Computed values

| formula | case | method | electron work function [eV] |
|---|---|---|---|
| scandium monosulfide | (110) surface slab, thickness of about 9 Å, with substitution of the outermost Sc by La | GGA-PBEsol | 2.59 |